DFT results

compound; symmetry; system; method; result
In4Al3P2As5; #8; Si_P defect (next to 4 In), on 1 of 6 sublattice sites; HSE06; "calculated width of the largest electronic gap close to EF 1.069 eV; calculated highest occupied to lowest unoccupied eigenvalue gap 0.000 eV"
La2Ag2Al3; #12; Si_Al defect (5-fold site), on 1 of 12 sublattice sites; r²SCAN+rVV10; density of states within about 0.4 eV of the Fermi energy 0.557 states/eV per atom